Computed values

rhombohedral BaSrNCl in R3m, (11-20) surface plane, 15.7 Å thick film / DFT-HSE06 / calculated Eg (direct) 1.748 eV
Al4PAsSb2 in Cm / MACE-MPA-0 (machine-learned potential) / formation energy per atom -0.32 eV atom⁻¹
CaCo2P2 in P4/nmm, (100) surface, 3.8 Å film / DFT-PBEsol / magnetic moment per atom 0.20 μB/atom
monoclinic SbAs3Te6 in P21/m, Si(As) defect (site 1 of 3), 1/12 substitution / vdW-DF2 / calculated HOMO-LUMO gap 0.000 eV
triclinic Pb2HfTiO6 in P-1, S(O) defect (site 6 of 6), 1/24 substitution / CAM-B3LYP / calculated largest spacing between adjacent energy levels near the Fermi level 6.809 eV / calculated HOMO-LUMO gap 6.809 eV
BaYCuSe3 in P21/m / DFT-r2SCAN (remark: doubtful) / hole eff. mass (directional harmonic avg.) 0.919 m0
Rh3Bi2S2 in I213 / optB86b-vdW / electronic density of states near the Fermi level (within about 0.4 eV) 0.505 states/eV per atom
orthorhombic Tl2VCl3F3 in Fmm2 / DFT-PBEsol / calculated band gap 0.00 eV
rock salt PbS, Nb(Pb) defect, 1/16 substitution / PET-OMat-S (machine-learned potential) / ΔE_sub 1.02 eV
tetragonal Fe3Ni4Ga in I4/mmm / DFT-r2SCAN / electronic density of states near the Fermi level (within about 0.2 eV) 0.532 states/eV per atom / spin polarization around the Fermi energy -44.48 % / largest on-site spin moment 2.928 μB
Cs2AcLaS4 in P2/m, neutral Ac vacancy, 32-atom cell, from the pure elements / DFT-r2SCAN / formation energy E_f 10.85 eV
trigonal Cs2PbCl6 in P-3m1, (10-10) surface plane, 6.3 Å thick film / DFT-r2SCAN / calculated Eg (direct) 1.947 eV